Computed values

orthorhombic LiLaTi2O6 (lithium lanthanum titanium oxide) [#26] / r2SCAN / total magnetic moment per atom 0.0 μB per atom